AuCu3Sn4 (C2/m, monoclinic) was studied in PET-OMat-S (machine-learned potential) (remark: without LO-TO splitting), where its highest zone-center phonon frequency equals 211 cm⁻¹.
Ta2AsP (Imm2, orthorhombic) was studied in PET-OMat-S (machine-learned potential) (remark: without LO-TO splitting), where its highest zone-center phonon frequency equals 377 cm⁻¹.
Na3PSe4 (P-421c, tetragonal) was studied in PET-OMAD-S (machine-learned potential) (remark: without LO-TO splitting), where its highest zone-center phonon frequency equals 427 cm⁻¹.
TiPtSi2 (Pmn21, orthorhombic) was studied in SevenNet-l3i5 (machine-learned potential) (remark: without LO-TO splitting), where its highest zone-center phonon frequency equals 366 cm⁻¹.
Within r2SCAN, InAlNSb (P3m1) (remark: without LO-TO splitting) is found to have a highest zone-center phonon frequency of 675 cm⁻¹.
Within PBEsol, InGaAlAs3 (P3m1, trigonal) (remark: without LO-TO splitting) is found to have a highest zone-center phonon frequency of 359 cm⁻¹.
Within EAM (force field), PtCuAl3 (P3m1, trigonal) (remark: doubtful: it relaxed to a cell whose proportions differ from the given one's by over 8%; without LO-TO splitting) is found to have a highest zone-center phonon frequency of 332 cm⁻¹.
Within PET-OMat-S+D3(BJ) (machine-learned potential), In3GaTe2Se2 (Cm, monoclinic) (remark: without LO-TO splitting) is found to have a highest zone-center phonon frequency of 239 cm⁻¹.
Ge5SSe2Te2 (Cm, monoclinic) was studied in PET-OMat-S (machine-learned potential) (remark: without LO-TO splitting), where its highest zone-center phonon frequency equals 236 cm⁻¹.
Within PBEsol, InAlO3 (C2/m, monoclinic) (remark: without LO-TO splitting) is found to have a highest zone-center phonon frequency of 779 cm⁻¹.
Within PET-OMat-S (machine-learned potential), CrGeTe2 (Pnnm, orthorhombic) (remark: without LO-TO splitting) is found to have a highest zone-center phonon frequency of 182 cm⁻¹.
Co2AgCu (P4mm, tetragonal) was studied in PBE (remark: without LO-TO splitting), where its highest zone-center phonon frequency equals 255 cm⁻¹.
Within MACE-MPA-0 (machine-learned potential), HfTiGe2Si2 (C2, monoclinic) (remark: without LO-TO splitting) is found to have a highest zone-center phonon frequency of 303 cm⁻¹.
Nb2MoN3 (Cmcm, orthorhombic) was studied in LDA (remark: without LO-TO splitting), where its highest zone-center phonon frequency equals 670 cm⁻¹.
Within PET-MAD-S 1.6 (machine-learned potential), CuIn4 (Ccce, orthorhombic) (remark: without LO-TO splitting) is found to have a highest zone-center phonon frequency of 182 cm⁻¹.
Ca2SbCl (P3m1) was studied in PBEsol (remark: without LO-TO splitting), where its highest zone-center phonon frequency equals 238 cm⁻¹.
Within MACE-MPA-0 (machine-learned potential), MnFeNi2 (Pmmm, orthorhombic) (remark: doubtful: it relaxed to a cell whose proportions differ from the given one's by over 8%; without LO-TO splitting) is found to have a highest zone-center phonon frequency of 258 cm⁻¹.
MgCoF4 (Cmmm, orthorhombic) was studied in PBEsol (remark: without LO-TO splitting), where its highest zone-center phonon frequency equals 501 cm⁻¹.
Within SevenNet-0 (machine-learned potential), Cr3Fe4 (C2/m, monoclinic) (remark: without LO-TO splitting) is found to have a highest zone-center phonon frequency of 234 cm⁻¹.
TiNbGe4 (F222, orthorhombic) was studied in PET-OMAD-S (machine-learned potential) (remark: without LO-TO splitting), where its highest zone-center phonon frequency equals 295 cm⁻¹.
NiCu4 (C2/m) was studied in PET-OMat-S (machine-learned potential) (remark: without LO-TO splitting), where its highest zone-center phonon frequency equals 254 cm⁻¹.
Within Stillinger-Weber (force field), Cd3HgSeTe3 (R3m, rhombohedral) (remark: without LO-TO splitting) is found to have a highest zone-center phonon frequency of 235 cm⁻¹.
Within PBEsol, KAgBr2 (P-3m1) (remark: without LO-TO splitting) is found to have a highest zone-center phonon frequency of 149 cm⁻¹.
Pt3Te2 (I4/mmm, tetragonal) was studied in PBE+D3(BJ) (remark: without LO-TO splitting), where its highest zone-center phonon frequency equals 195 cm⁻¹.